Computed values

compound; space group; system; functional; remark; result
HfO2; Pca21; Sc on Hf's site; DFT-HSE06; shallow levels aren't counted; lowest stable charge state -1 e
Ga2O3; -; As migration by the interstitial mechanism, β-phase, charge +5; RPA+ on HSE06's orbitals; "r2SCAN's barrier changed by +0.31 eV from the smaller supercell to the larger, so it may not be converged in the cell's size; In r2SCAN a form with the displaced host atom further from the guest, or the host further rearranged, lies up to 0.4 eV below the lowest compact form; r2SCAN's value in the smaller cell, where this and the later corrections are taken, differs from the larger cell's by 0.31 eV; this method missed its lab check"; migration energy Em parallel to [0 0 1] 1.39 eV
Sr2BiScO6; P2_1/c; Sc_Bi defect; r²SCAN with HSE06 band edges; -; "ZPL (e⁻ capture at q = -1) 2.38 eV; structural relaxation energy after a defect of charge -1 captures an electron 0.92 eV; average phonon energy for electron capture in charge state -1 55 meV; lower limit of the Huang-Rhys parameter for electron capture at q = -1 16.7; classical electron capture barrier ΔEb (initial charge -1) 0.58 eV; peak emission energy Eem for electron capture at charge -1 (if radiative) 1.46 eV"
(1 -1 1) Ti8GeSi7 surface; P-1; outermost layer GeSi3, subsurface 4 Ti; DFT-r2SCAN; -; specific surface energy 1.51 J/m^2
CuHgSeBr; Pmma; interstitial H, in the growth that favours it most; r²SCAN+rVV10 with HSE06 band edges; -; "formation energy in the +1 charge state with the Fermi level at the valence band maximum 0.94 eV; formation energy in the 0 charge state with the Fermi level at the valence band maximum 1.38 eV; formation energy in the -1 charge state with the Fermi level at the valence band maximum 2.64 eV"
Y2SiO5; P2_1/c; V_Y defect, Wyck. 4e, frac. coords [0.03, 0.13, 0.23]; r²SCAN with HSE06 band edges; -; emission bandwidth at 300 K for electron capture by a center of charge -2 0.73 eV
Ba2BiInSe5; Cmc2_1; La_Ba defect, 4a position (0, 0.11, 0), optimal growth conditions for forming this defect; r²SCAN+rVV10 with HSE06 band edges; -; formation energy with the Fermi level at midgap -0.19 eV
Mg2TeSe; P3m1; Gd on Mg's site, site 1a at 0 0 0; r²SCAN+rVV10 with HSE06 band edges; further charges may be stable; spectral width of the emission at T = 300 K (h⁺ capture, initial q = 0) 0.31 eV